ZrMnRbS3 [Cmcm]
functional: r²SCAN
electron occupation of the 4p subshell per rubidium atom: 6.0
normalized first moment of the occupied Rb 4p projected density of states about E_F: -12.24 eV
electron occupation of the 3d subshell per manganese atom: 5.5
normalized first moment of the occupied Mn 3d projected density of states about E_F: -3.35 eV
electron occupation of the 4d subshell per zirconium atom: 2.8
electron occupation of the 3p subshell per sulfur atom: 4.9

NiLuCsO3 [Cmcm]
functional: r2SCAN+U
electron occupation of the 3d subshell per nickel atom: 8.2
VBM-referenced center of mass of the occupied Ni 3d partial DOS: -3.56 eV
electron occupation of the 2p subshell per oxygen atom: 5.1
VBM-referenced center of mass of the occupied O 2p partial DOS: -2.37 eV

Ac(SH)S [P21/c]
functional: r2SCAN+rVV10
electron occupation of the 6d subshell per actinium atom: 1.7
electron occupation of the 5f subshell per actinium atom: 0.4
VBM-referenced center of mass of the occupied Ac 5f partial DOS: -1.84 eV
electron occupation of the 1s subshell per hydrogen atom: 0.6
VBM-referenced center of mass of the occupied H 1s partial DOS: -4.64 eV
electron occupation of the 3p subshell per sulfur atom: 4.6

BiCaNaF6 [P3]
functional: r²SCAN
electron occupation of the 6s subshell per bismuth atom: 1.9
VBM-referenced center of mass of the occupied Bi 6s partial DOS: -7.07 eV
electron occupation of the 6p subshell per bismuth atom: 1.0
VBM-referenced center of mass of the occupied Bi 6p partial DOS: -4.07 eV
electron occupation of the 2p subshell per fluorine atom: 5.7
VBM-referenced center of mass of the occupied F 2p partial DOS: -2.51 eV

Pt14FeTi [P4/mmm]
functional: r²SCAN
electron occupation of the 3d subshell per titanium atom: 2.7
normalized first moment of the occupied Ti 3d projected density of states about E_F: -3.05 eV
electron occupation of the 3d subshell per iron atom: 6.3
normalized first moment of the occupied Fe 3d projected density of states about E_F: -4.07 eV
electron occupation of the 5d subshell per platinum atom: 8.9
normalized first moment of the occupied Pt 5d projected density of states about E_F: -3.51 eV

PtNiMn2Sb2 [R3m]
functional: r²SCAN
electron occupation of the 3d subshell per manganese atom: 5.5
normalized first moment of the occupied Mn 3d projected density of states about E_F: -3.08 eV
electron occupation of the 3d subshell per nickel atom: 9.0
normalized first moment of the occupied Ni 3d projected density of states about E_F: -2.14 eV
electron occupation of the 5d subshell per platinum atom: 9.1
normalized first moment of the occupied Pt 5d projected density of states about E_F: -4.05 eV

AuY4TeSe2 [P2/m]
functional: r2SCAN+rVV10
electron occupation of the 5p subshell per tellurium atom: 4.5
normalized first moment of the occupied Te 5p projected density of states about E_F: -4.26 eV
electron occupation of the 4p subshell per selenium atom: 4.6
normalized first moment of the occupied Se 4p projected density of states about E_F: -4.77 eV

Sc2Au3In5 [Cmc21]
functional: r²SCAN
electron occupation of the 5p subshell per indium atom: 2.3
normalized first moment of the occupied In 5p projected density of states about E_F: -3.40 eV

Cu3PdTi2 [C2/c]
functional: r²SCAN
electron occupation of the 3d subshell per titanium atom: 3.0
normalized first moment of the occupied Ti 3d projected density of states about E_F: -1.66 eV
electron occupation of the 4d subshell per palladium atom: 9.3
normalized first moment of the occupied Pd 4d projected density of states about E_F: -3.58 eV
electron occupation of the 3d subshell per copper atom: 9.7
normalized first moment of the occupied Cu 3d projected density of states about E_F: -3.09 eV

Cu3Ba2O2Se2 [I4/mmm]
functional: r²SCAN
electron occupation of the 5p subshell per barium atom: 5.9
normalized first moment of the occupied Ba 5p projected density of states about E_F: -12.47 eV
electron occupation of the 3d subshell per copper atom: 9.7
normalized first moment of the occupied Cu 3d projected density of states about E_F: -2.28 eV
electron occupation of the 2p subshell per oxygen atom: 5.2
normalized first moment of the occupied O 2p projected density of states about E_F: -3.25 eV

GaAuCa [P-6m2]
functional: r²SCAN
electron occupation of the 5d subshell per gold atom: 9.7
normalized first moment of the occupied Au 5d projected density of states about E_F: -4.81 eV
electron occupation of the 4s subshell per gallium atom: 1.5
normalized first moment of the occupied Ga 4s projected density of states about E_F: -6.20 eV
electron occupation of the 4p subshell per gallium atom: 2.8
normalized first moment of the occupied Ga 4p projected density of states about E_F: -2.21 eV

Pd6ZnIn3 [P21/m]
functional: r²SCAN
electron occupation of the 5p subshell per indium atom: 2.1
normalized first moment of the occupied In 5p projected density of states about E_F: -3.87 eV

NbSrSbO6 [P-31c]
functional: r²SCAN
electron occupation of the 2p subshell per oxygen atom: 5.0
VBM-referenced center of mass of the occupied O 2p partial DOS: -1.68 eV

C12H13CuN3O8 [P-1]
functional: r2SCAN+rVV10
electron occupation of the 2p subshell per nitrogen atom: 2.9
VBM-referenced center of mass of the occupied N 2p partial DOS: -6.13 eV
electron occupation of the 1s subshell per hydrogen atom: 0.6
VBM-referenced center of mass of the occupied H 1s partial DOS: -5.95 eV
electron occupation of the 3d subshell per copper atom: 9.2
VBM-referenced center of mass of the occupied Cu 3d partial DOS: -1.92 eV

Ca2CrVO6 [P21/c]
functional: r2SCAN+U
electron occupation of the 3d subshell per chromium atom: 4.1
VBM-referenced center of mass of the occupied Cr 3d partial DOS: -2.62 eV
electron occupation of the 3d subshell per vanadium atom: 2.9
VBM-referenced center of mass of the occupied V 3d partial DOS: -4.68 eV
electron occupation of the 2p subshell per oxygen atom: 5.1
VBM-referenced center of mass of the occupied O 2p partial DOS: -3.33 eV

Sc2DyRb3Se6 [C2/m]
functional: r2SCAN+rVV10
electron occupation of the 4p subshell per rubidium atom: 6.0
VBM-referenced center of mass of the occupied Rb 4p partial DOS: -10.83 eV
electron occupation of the 5d subshell per dysprosium atom: 1.8
electron occupation of the 3d subshell per scandium atom: 1.6
electron occupation of the 4p subshell per selenium atom: 4.9
VBM-referenced center of mass of the occupied Se 4p partial DOS: -1.79 eV

CuZrSi [Pnma]
functional: r²SCAN
electron occupation of the 4d subshell per zirconium atom: 3.2
normalized first moment of the occupied Zr 4d projected density of states about E_F: -2.33 eV
electron occupation of the 3d subshell per copper atom: 9.6
normalized first moment of the occupied Cu 3d projected density of states about E_F: -3.89 eV
electron occupation of the 3p subshell per silicon atom: 3.3
normalized first moment of the occupied Si 3p projected density of states about E_F: -3.38 eV

Tl2BeSnF6 [P1]
functional: r²SCAN
electron occupation of the 5p subshell per tin atom: 0.9
VBM-referenced center of mass of the occupied Sn 5p partial DOS: -3.30 eV
electron occupation of the 2p subshell per fluorine atom: 5.6
VBM-referenced center of mass of the occupied F 2p partial DOS: -3.65 eV

IOF3 [P212121]
functional: r2SCAN+rVV10
electron occupation of the 5p subshell per iodine atom: 1.9
VBM-referenced center of mass of the occupied I 5p partial DOS: -5.50 eV
electron occupation of the 2p subshell per oxygen atom: 4.8
VBM-referenced center of mass of the occupied O 2p partial DOS: -2.04 eV
electron occupation of the 2p subshell per fluorine atom: 5.5
VBM-referenced center of mass of the occupied F 2p partial DOS: -3.07 eV

BiLaBa2O6 [C2/m]
functional: r²SCAN
electron occupation of the 6s subshell per bismuth atom: 1.0
VBM-referenced center of mass of the occupied Bi 6s partial DOS: -7.78 eV
electron occupation of the 6p subshell per bismuth atom: 1.1
VBM-referenced center of mass of the occupied Bi 6p partial DOS: -3.22 eV
electron occupation of the 2p subshell per oxygen atom: 5.0
VBM-referenced center of mass of the occupied O 2p partial DOS: -1.19 eV

CsReH5P3O12 [P-1]
functional: r²SCAN
electron occupation of the 3p subshell per phosphorus atom: 1.1
VBM-referenced center of mass of the occupied P 3p partial DOS: -7.42 eV
electron occupation of the 2p subshell per oxygen atom: 5.0
VBM-referenced center of mass of the occupied O 2p partial DOS: -5.14 eV

GaInLa2O6 [P21/c]
functional: r²SCAN
electron occupation of the 5p subshell per indium atom: 0.7
VBM-referenced center of mass of the occupied In 5p partial DOS: -2.74 eV
electron occupation of the 4s subshell per gallium atom: 0.5
VBM-referenced center of mass of the occupied Ga 4s partial DOS: -5.36 eV
electron occupation of the 4p subshell per gallium atom: 0.7
VBM-referenced center of mass of the occupied Ga 4p partial DOS: -3.08 eV

C8H10BLiO10 [P-1]
functional: r2SCAN+rVV10
electron occupation of the 1s subshell per hydrogen atom: 0.8
VBM-referenced center of mass of the occupied H 1s partial DOS: -5.03 eV
electron occupation of the 2p subshell per boron atom: 1.1
VBM-referenced center of mass of the occupied B 2p partial DOS: -7.99 eV
electron occupation of the 2p subshell per carbon atom: 2.4
VBM-referenced center of mass of the occupied C 2p partial DOS: -5.39 eV

RbBiSe2O8 [P-3]
functional: r²SCAN
electron occupation of the 4p subshell per selenium atom: 1.4
VBM-referenced center of mass of the occupied Se 4p partial DOS: -5.44 eV
electron occupation of the 2p subshell per oxygen atom: 4.9
VBM-referenced center of mass of the occupied O 2p partial DOS: -2.42 eV